The 13 O atoms (those within 4 Å of the defect) at an O vacancy (charge 0; the missing O was bonded to 3 In and 1 Ga; nearest metals In at 1.5 Å, Ga at 1.8 Å, In at 2.6 Å, In at 2.7 Å and Ga at 3.2 Å) in low-density non-crystalline InGaZnO<sub>4</sub> (mass density 5.53 g/cm³) was studied in r2SCAN (remark: not checked against measurements; a learned potential made the glass; includes a lasting rearrangement of the glass), where its average initial-state O 1s core-level binding energy shift relative to the same atoms in the defect-free structure equals 0.04 eV.